Simulation summary

gas-phase reaction Ni(EtCp)2 + H2 → Ni(EtCp)H + EtCpH by PBE0-D3(BJ) (remark: not checked against measurements) -> enthalpy of reaction at 298 K 147.9 kJ mol⁻¹, reaction entropy change at 298 K, 1 bar 78 J/(mol K)
the gas-phase reaction SiMe3(NMe2) → SiHMe3 + MeN=CH2 by PBE0-D3(BJ) -> magnitude of the imaginary frequency at the transition state 653 cm-1, transition-state C-H bond length (bond being broken) 1.446 Å, transition-state Si-N bond length (bond being broken) 2.250 Å, r‡(Si···H), forming 1.656 Å
interstitial-site O at the 77° asymmetric boundary joining (9 -5 -4 -3) and (-3 8 -5 -7) grain surfaces in Ru (hcp), rank 47 among 116 sites, lowest MLIP energy first, solute density 1.09 nm⁻² by r²SCAN (remark: not checked against measurements) -> energy of segregation from the most favorable bulk Ru site (negative for exothermic segregation) -1.03 eV
Si-I, Tl substitutional (Tl_Si), charge 0, spin 1/2, about C3v symmetry, nucleus: Si with 3 Si at 2.33 Å and 1 Tl at 2.64 Å, with the most spin by PBEsol on HSE06 geometries (remark: probably depends on the cell's size) -> Voronoi spin population of the atom 0.120 electrons